second transition state in the aqueous cleavage of the W-O bond of WO2(OH)-OWO2OH (a cluster model of WO3) by NH2OH (by its O), 3 further explicit waters, etchant at 1 mol/L, a path on which the metal first binds the new group; at this point: W-O breaks; B3LYP-D4/C-PCM; W-O distance (bond to the leaving group): 3.298 Å; magnitude of the imaginary frequency: 35 cm-1
gas-phase reaction WOCl4 + CH3CH(CH3)OH → WO(CH3CH(CH3)O)Cl3 + HCl; ωB97X-D3(BJ); W-O distance (new bond in the first product): 1.83 Å; W-O Mayer bond order (new bond in the first product): 1.23; Hirshfeld charge on the W in the first product: 0.72 e; H-Cl distance (new bond in the second product): 1.28 Å; H-Cl Mayer bond order (new bond in the second product): 0.99